Calculated properties

crystal & system & functional & remark & result \\
\hline
rocksalt magnesia & defect pair of H at an interstitial site and a Na-on-Mg substitution (H_{i}–Na_{Mg}), charge 0, Cs symmetry, local vibrational mode: the 3rd highest of 3, a bend or wag of H across its bond to O & PBEsol at r²SCAN's lattice & - & harmonic wavenumber 929 cm-1 \\
β-Si3N4(0001) with 6.0 NH2 and 6.0 NH per nm² & band of the Si-N stretch of NH2 bonded to Hf and Si (the lower in wavenumber of 2 such; 2 modes per cell) at the reacting site before the step N-HfCl2(NH2)* + NH3 → N-HfCl(NH2)2* + HCl (earlier: HfCl4 binds at N-H and loses Cl as HCl, then NH3 replaces the grafted group's Cl with NH2, releasing HCl), 1.5 nm² cell & r²SCAN+rVV10 & such values missed their lab check in r2SCAN+rVV10; less sure, as it couples to atoms that were held & harmonic wavenumber (intensity-weighted mean) 772 cm-1; harmonic wavenumber with D in place of H 741 cm-1 \\